{"formula": "zircon-type ScVO4", "sg": "I41/amd", "case": "Se substituting for O, 1 in 24", "xc": "LDA", "remark": "doubtful: it includes the strain energy of another functional's geometry", "substitution energy [eV]": 5.49}
{"formula": "YSc3Al2N6 (yttrium scandium aluminum nitride)", "sg": "C2/m, no. 12", "case": "neutral yttrium on the scandium site (Y_Sc) (site 2 of 2), 36-atom cell, from the pure elements", "xc": "r2SCAN+rVV10", "formation energy [eV]": 0.90}
{"formula": "Cd3PbSe2Te2(010) surface", "sg": "Amm2, no. 38", "case": "10.1 Å film", "xc": "HSE06", "mean distance to the nearest neighbour [Å]": 2.714, "distance between the film's outermost nuclei [Å]": 9.287, "shortest distance between two atoms [Å]": 2.597}
{"formula": "CaBi2S4 (calcium bismuth sulfide)", "case": "neutral sulfur monovacancy (V_S) (6-fold site) in a sheet, 28-atom cell", "xc": "LDA", "remark": "doubtful", "ionization energy [eV]": 5.31}
{"formula": "Mg2GaBiO6 (magnesium gallium bismuth oxide)", "sg": "R3, no. 146", "case": "neutral bismuth monovacancy (V_Bi), 40-atom cell", "xc": "r2SCAN", "net spin moment of the cell [μB]": 5.002, "largest spin moment on one atom [μB]": 0.658}
{"formula": "Zn2CaCs2SeS3", "sg": "Cm, no. 8", "xc": "PBEsol", "hole mass (harmonic mean over directions) [m_e]": 0.674, "shear modulus (Hill average) [GPa]": 18.59, "Young's modulus (Hill average) [GPa]": 46.57, "highest zone-centre vibration of the computed cell [cm⁻¹]": 315.6, "energy of mixing from Cs2CaZn2S4 and Cs2CaZn2Se4 in the C2/m structure [meV/atom]": 0.298, "Poisson's ratio (Hill average)": 0.253}
{"formula": "orthorhombic silicon disulfide", "case": "lead substitutional on silicon (Pb_Si), 25% Pb", "xc": "mBJ", "remark": "doubtful", "computed widest gap near the Fermi level [eV]": 2.190}
{"formula": "TlCuF3 (thallium copper fluoride)", "sg": "I4/mcm, no. 140", "case": "neutral thallium monovacancy (V_Tl), 30-atom cell, from the pure elements", "xc": "PET-MAD-S 1.6 (machine-learned potential)", "formation energy [eV]": 2.64}